Calculated properties

Within LDA, HfZrCl$_{4}$F$_{4}$ (P2) is found to have a calculated band gap of 3.57 eV.

NbAg (P4/mmm) (ε$_{biax}$ = -1.5% in the (001) plane) was studied in LAK, where its calculated band gap equals 0.00 eV.